{"compound": "(2,4-dimethylpentadienyl)(ethylcyclopentadienyl)ruthenium adsorbed on bare RuAl(110)", "system": "non-dissociative adsorption, θ = 1.00 nm⁻²", "method": "r2SCAN+rVV10", "remark": "partly dissociated, with a bond stretched by over 18%", "largest Ru-C bond length change, adsorbed minus free molecule [angstrom]": 1.841, "largest C-H bond length change, adsorbed minus free molecule [angstrom]": 0.116}